Simulation summary

rev-vdW-DF2 predicts that the band of the antisymmetric deformation of CH3 bonded to Si (4 modes per cell) at the reacting site after the step O-H* + SiMe3(OEt) → O-SiMe2(OEt)* + CH4 on (101) surface of α-cristobalite SiO₂ with 4.9 Q³ silanols/nm² (lateral cell size 1.6 nm²) (remark: not checked against measurements; the product may have lower forms) has an IR intensity per cell with the field normal to the surface of 6.0 km/mol.